Computed values

Formula	Space group	System	Method	Remark	Result
Mg-doped polar orthorhombic Hf₀.₅Zr₀.₅O₂ (Pca2₁) with Mg on 3.12% of cation sites and charge-compensating vacancies on 1.56% of O sites	-	Zr₁₆Hf₁₅MgO₆₃ SQS supercell, one configuration, matched to the polar phase's (111) plane at +1% biaxial strain, own lowest-energy orientation	r2SCAN+rVV10	-	V/N_cation 33.91 Å^3; σ_∥ (mean in-plane stress, tensile positive) 3.8 GPa
amorphous 1:3:6 indium-gallium-zinc oxide	-	H atom (of a hydroxyl; nearest O at 0.970 and 2.25 Å; its O has Zn at 1.98 Å (which has 4 O), In at 2.13 Å (5 O)) at an O vacancy holding two H (charge +2; as one H on metal and a hydroxyl; the missing O was bonded to 1 Ga and 3 Zn; nearest metals Ga at 1.8 Å, Zn at 2.1 Å, Zn at 2.3 Å, Zn at 2.8 Å and Zn at 3.3 Å)	HSE06 on r2SCAN geometries	such values missed their lab check, which had only other elements; a learned potential made the glass; the structure isn't a minimum in HSE06	C_Q(²H) 0.286 MHz; electric field gradient asymmetry parameter 0.09
amorphous InGaZnO4 of low density (5.24 g/cm³)	-	Zn atom (bonded to 4 O; 3.89 Å from the defect) at an O vacancy holding one H (charge +1; as H on metal; the missing O was bonded to 1 In, 1 Ga and 1 Zn; nearest metals Ga at 1.5 Å, Zn at 2.4 Å, In at 3.3 Å, Zn at 3.4 Å and Zn at 3.4 Å)	r²SCAN	not checked against measurements; a learned potential made the glass; without the cell's charged background, about 0.2 eV higher per unit of positive charge; with the core hole its sign may differ	Zn 1s BE shift (initial state only) vs. mean Zn BE of the defect-free film 0.31 eV; Zn 1s binding energy shift in the initial-state approximation, relative to the same atom without the defect 0.10 eV
gaseous Al(OEt)	-	name: ethoxoaluminium	ωB97X-D3(BJ)	-	Al partial atomic charge (Hirshfeld) 0.24 e; net Hirshfeld charge on the ethoxide ligand -0.24 e
CNH₂(a) → NH₂(a) + C(a) on the molybdenum (111) surface	-	-	rev-vdW-DF2	this method missed its lab check	energy barrier for the surface reaction from the adsorbed initial state 0.91 eV
loss of S⁻ from WSF₂ on gas-phase electron attachment to leave neutral WF₂	-	-	r2SCAN-D4//ωB97X-D3(BJ)	not checked against measurements; a ground state's spin is unsure	0 K thermochemical threshold energy 3.74 eV
La- and Ta-codoped o-HfO₂ (Pca2₁), La at 6.25% and Ta at 6.25% of the cation sublattice	-	(001) thin film under 0% biaxial strain, one quasirandom Hf₂₈La₂Ta₂O₆₄ supercell	r²SCAN	not checked against measurements	one third of the trace of the static dielectric tensor at fixed strain 23.8; ε_⊥ (static, normal to the film plane, fixed strain) 24.3; mean optical dielectric constant 4.76; long-axis (a) static dielectric constant, strain-clamped 20.7; κ along b (static, fixed strain) 26.4; ε_cc(0) at fixed strain, c being the polar axis 24.3
α-cristobalite SiO₂(101) with a surface F concentration of 4.9 × 10¹⁴ atoms/cm²	-	etch step (*O)3SiF + HCl(g) → (*O)2SiClF + *OH (HCl breaking the Si-O back bond), 1.63 nm² supercell	HSE06-D3(BJ)//r2SCAN+rVV10 with a CCSD(T) cluster correction	r2SCAN+rVV10 missed its lab check on barriers	reaction barrier measured from the adsorbed initial state 1.71 eV; barrier height relative to the separated reactants 1.53 eV; activation energy of the reverse reaction 0.61 eV; overall forward barrier (maximum energy rise between any two states in reaction order) 1.71 eV
a-In-Zn-O (cation ratio In:Zn = 1:3)	-	In atom (bonded to 5 O; to 6 O without the defect; 2.42 Å from the defect) at an O vacancy holding one H (charge +1; as H on metal; the missing O was bonded to 1 In and 3 Zn; nearest metals Zn at 2.0 Å, Zn at 2.0 Å, In at 2.4 Å, Zn at 2.4 Å and Zn at 3.2 Å)	HSE06 on r2SCAN geometries	such values missed their lab check, which had only other elements; a learned potential made the glass	C_Q (e²qQ/h) of ¹¹⁵In 325 MHz
iPr-amd adsorbed on Co(0001)	-	iPr-amd: N,N'-diisopropylacetamidinate	rev-vdW-DF2	this method missed its lab check	energy of formation from CH₄(g), NH₃(g) and H₂(g) 5.38 eV
Ni₃Mg₂P	R3̄m	-	HSE	not checked against measurements	ρλ along the a axis at constant λ 15.4 ×10⁻¹⁶ Ω m²; ρ₀λ product along c (constant mean free path approximation) 6.94 ×10⁻¹⁶ Ω m²; directionally averaged resistivity–mean free path product, constant-λ approximation 11.0 ×10⁻¹⁶ Ω m²
(Ca, Hf)-codoped w-Al₀.₇₅Sc₀.₂₅N with Ca on 2.08% and Hf on 2.08% of cation sites	-	0 GPa, Al₃₄Sc₁₂HfCaN₄₈ quasirandom supercell, single configuration	r2SCAN+rVV10	-	mean Al charge state from Bader partitioning, positive for electron loss 2.49 e; mean Sc charge state from Bader partitioning, positive for electron loss 1.88 e; mean Ca charge state from Bader partitioning, positive for electron loss 1.42 e; mean Hf charge state from Bader partitioning, positive for electron loss 2.35 e; mean N charge state from Bader partitioning, positive for electron loss -2.32 e
gaseous GaMe(iPr)	-	name: isopropyl(methyl)gallium	binary-encounter-Bethe (BEB) theory on Hartree-Fock orbitals with an ωB97M-V threshold	not checked against measurements	total electron ionization cross section at 50 eV 14.0 Å²; total electron ionization cross section at 70 eV 14.7 Å²; total electron ionization cross section at 100 eV 14.2 Å²; total electron ionization cross section at 200 eV 11.2 Å²; total electron ionization cross section at 500 eV 6.70 Å²; total electron ionization cross section at 1000 eV 4.13 Å²
clean (0001) surface of ruthenium	-	Cl atom (bonded to 3 Ru of the surface) of the adsorbed product of the step WCl5 → WCl4* + Cl*, at a coverage of 0.99/nm²	r2SCAN ΔSCF on r2SCAN+rVV10 geometries	not checked against measurements; the product may have lower forms	Cl 2p3/2 core-level shift (CLS) from Cl bound to H in gas-phase HCl after conversion to the vacuum scale by adding the adsorbate-free surface's work function -3.50 eV; ΔBE_initial(Cl 2p3/2) vs. Cl bonded to H in HCl(g), with Φ of the adsorbate-free surface added 1.01 eV; final-state contribution to the Cl 2p3/2 core-level shift relative to Cl bonded to H in gas-phase HCl, with the work function of the adsorbate-free surface added -4.51 eV
MoP	P6̄m2	freestanding (0001) thin film (t = 0.8 nm), 5 atomic planes, Mo termination on each side, ordered N adsorption on the top surface at 5.5 atoms nm⁻²	r²SCAN	-	geometry-optimised interlayer separation (layers 1 and 2 from the top) 1.601 Å; geometry-optimised interlayer separation (layers 2 and 3 from the top) 1.569 Å; geometry-optimised interlayer separation (layers 3 and 4 from the top) 1.689 Å
the gas-phase dissociative ionization e⁻ + ZrF4(thf) → ZrF4 + THF⁺ + 2 e⁻	-	thf: tetrahydrofuran	PBE0-D3(BJ)//ωB97X-D3(BJ)	not checked against measurements	0 K thermochemical threshold energy 9.97 eV